titanium oxide (Ti$_{4}$O$_{5}$) (space group No. 87), -2% biaxial strain parallel to (100) by GFN1-xTB (tight binding) -> atomic volume 10.7 A^3/atom
Cd$_{2}$SeTe (space group No. 156), +1% biaxial strain parallel to (11-20) by r2SCAN -> atomic volume 32.3 A^3/atom
C$_{2}$H$_{4}$N$_{2}$Se$_{2}$ (space group No. 14) by PET-MAD-S 1.6+D3(BJ) (machine-learned potential) (remark: doubtful: it relaxed to a cell whose proportions differ from the given one's by over 8%) -> atomic volume 12.9 A^3/atom
Ce2Ru2Al2C (space group C2/m), -0.5% uniaxial strain along [100] by SevenNet-0 (machine-learned potential) -> atomic volume 18.8 A^3/atom